{"compound": "cubic LiLuNiSn", "space_group": "F-43m, no. 216", "method": "PBEsol", "remark": "without LO-TO splitting", "maximum zone-center phonon frequency (no LO-TO splitting) [1/cm]": 387}
{"compound": "Cu2SiTe3", "space_group": "Imm2", "system": "at 2 GPa", "method": "r2SCAN", "incompressibility [GPa]": 68}
{"compound": "cubic RuCoPtAl", "space_group": "F-43m, no. 216", "method": "PBEsol", "DOS near EF (about ±0.2 eV) [states/eV per atom]": 0.978, "mean carrier speed at the Fermi energy [10⁵ m/s]": 1.749, "spin polarization near EF [%]": 15.90, "maximum site-projected spin moment [μB]": 1.180}
{"compound": "cubic WPt7", "space_group": "Fm-3m, no. 225", "method": "BEEF-vdW", "ΔEf [eV atom⁻¹]": -0.05}